DFT results

(110)-oriented Ni2CuO4 surface (space group I41/amd) / r²SCAN / surface energy: 0.98 J/m²
(100)-oriented Ni5Si2 surface (space group P4/mmm), non-spin-polarized / r²SCAN / surface energy: 2.16 J/m²
(100)-oriented Ti7Pb24SiO40 surface (space group P1) / r²SCAN / surface energy: 0.38 J/m²
(112)-oriented InAg5Ba surface (space group I-4m2) / r²SCAN / surface energy: 0.68 J/m²
(20-23)-oriented hcp Hf surface (space group P63/mmc) / r²SCAN / surface energy: 2.06 J/m²
(10-10)-oriented Pt5K surface (space group P6/mmm) / r²SCAN / surface energy: 1.20 J/m²
(100)-oriented Sc3LiO4 surface (space group Pm-3m) / r²SCAN+rVV10 / surface energy: 1.35 J/m²
(102)-oriented Zr6Sb2N surface (space group Amm2) / r²SCAN / surface energy: 1.05 J/m²
(201)-oriented Nb5ZrC5 surface (space group C2/m) / GGA-PBEsol / surface energy: 2.51 J/m²
(110)-oriented CoSc3C4 surface (space group Immm) / r²SCAN+rVV10 / surface energy: 2.13 J/m²
(010)-oriented InCd2AgS4 surface (space group Cm) / r²SCAN+rVV10 / surface energy: 0.53 J/m²
(101)-oriented Sn16PbCd7Be8P32 surface (space group P-4) / r²SCAN / surface energy: 0.74 J/m²